At the r2SCAN meta-GGA level, interstitial Ge in amorphous SiOCN containing 11% H (q = +2, EF = Eg/2 above the VBM, average of the lowest-energy sites of all cells) (remark: not checked against measurements; the glass is a bond-switching model) shows an incorporation energy with respect to bulk Ge of 3.90 eV and a solution energy relative to a free Ge atom of 0.02 eV.
At the PBEsol on r2SCAN geometries level, interstitial Nb in WSi2 in I4/mmm (remark: not checked against measurements; may not be converged with the cell's size; it pushes an atom of W off its site) shows an E_sol(Nb) vs. bulk Nb of 7.72 eV.
At the optB86b-vdW on r2SCAN geometries level, Sc incorporated on the W sublattice in NW in Pm-3m, No. 221 (chemical-potential range limited by precipitation of the pure elements or by vacancies forming spontaneously, without other compounds as competing phases) (remark: not checked against measurements) shows a Sc impurity formation energy in the W-rich limit, referenced to bulk Sc of -0.74 eV and a Sc impurity formation energy in the N-rich limit, referenced to bulk Sc of -1.83 eV.
According to RPBE on r2SCAN geometries, Co incorporated on the Hf sublattice in B2Hf in P6/mmm, No. 191 (remark: not checked against measurements; may not be converged with the cell's size) has a Co impurity formation energy, referenced to bulk Co and bulk Hf of 4.24 eV.
At the r2SCAN meta-GGA level, Cr incorporated on the Al sublattice in Al3Ti in I4/mmm, No. 139 (lowest of the nonequivalent sites, elemental-reference or zero-vacancy-energy bounds for the rich limits, equilibrium with other compounds disregarded) (remark: not checked against measurements) shows a Cr impurity formation energy in the Ti-rich limit, referenced to bulk Cr of 0.72 eV and a Cr impurity formation energy in the Al-rich limit, referenced to bulk Cr of 1.30 eV.
According to PBEsol on r2SCAN geometries, an extra Ir atom in phosphosilicate glass with one P to eight Si (charge 0, mean over cells' lowest sites) (remark: not checked against measurements; the glass is a bond-switching model) has an incorporation energy with respect to bulk Ir of 4.57 eV and a solution energy relative to a free Ir atom of -3.80 eV.
At the optB86b-vdW on r2SCAN geometries level, substitutional Y in Ir in Fm-3m, No. 225 (remark: not checked against measurements) shows an E_sol(Y) vs. bulk Y of -0.80 eV.
At the PBEsol on r2SCAN geometries level, an additional sodium atom in the amorphous Ti38B25N37 matrix (seeded in the largest open-volume sites and relaxed, site-averaged) (remark: not checked against measurements; a learned potential made the glass) shows an incorporation energy with respect to bulk Na of 0.51 eV.
According to PBEsol on rescaled r2SCAN geometries, I at a vacancy trap site in Pd in Fm-3m, No. 225 (I coordinated by 12 Pd, vacancy formation energy included, I from HI releasing H2) (remark: not checked against measurements; run without spin, though r2SCAN would give the crystal moments) has a solution energy without ZPE correction of 0.26 eV and an impurity solution energy after r2SCAN zero-point correction of 0.27 eV.
At the r2SCAN+rVV10 level, one N2 molecule in silicon-rich amorphous SiN:H containing 13 at.% hydrogen (modeled as Si52N56H16) (lowest-energy solute site in one amorphous cell, centred 2.36 Å from the nearest atom of the solute-free host, minimum solute–host separation r(N–H) = 2.46 Å) (remark: not checked against measurements; the glass is a bond-switching model; for the intact gas, which may also react with the glass) shows an E_sol (vs. free gas, < 0 if bound) of -0.16 eV and a ZPE correction to the solution energy of 0.03 eV.
At the DD-PBE0 on r2SCAN geometries level, an additional gold atom in the amorphous HfO2 matrix (q = +1, EF = Eg/2 above the VBM, average of the lowest-energy sites of all cells) (remark: not checked against measurements; a learned potential made the glass) shows a solution energy relative to a free Au atom of -0.85 eV.
According to r2SCAN meta-GGA, Nb incorporated on the Ta sublattice in CTa in Fm-3m, No. 225 (remark: not checked against measurements) has a Nb impurity formation energy, referenced to bulk Nb and bulk Ta of 0.05 eV.
At the r2SCAN meta-GGA level, interstitial Ti in B2Nb in P6/mmm, No. 191 (remark: not checked against measurements; the ideal crystal is unstable in this method; it pushes an atom of B off its site) shows an E_sol(Ti) vs. bulk Ti of 9.31 eV.
According to RPBE on r2SCAN geometries, Sb incorporated on the Si sublattice in NiSi in Pnma, No. 62 (remark: not checked against measurements) has a Sb impurity formation energy, referenced to bulk Sb and bulk Si of 1.59 eV.
At the HSE06 on r2SCAN geometries level, an extra Sn atom in organosilicate glass (SiCOH) with one methyl group to each Si (in the 0 charge state, mean over the most stable site of each cell) (remark: not checked against measurements; the glass is a bond-switching model) shows a solution energy relative to a free Sn atom of -0.66 eV.
According to RPBE on r2SCAN geometries, Bi incorporated on the Ru sublattice in Al3Ru2 in I4/mmm, No. 139 (chemical-potential range limited by precipitation of the pure elements or by vacancies forming spontaneously, without other compounds as competing phases) (remark: not checked against measurements) has a Bi impurity formation energy in the Ru-rich limit, referenced to bulk Bi of 4.25 eV and a Bi impurity formation energy in the Al-rich limit, referenced to bulk Bi of 2.56 eV.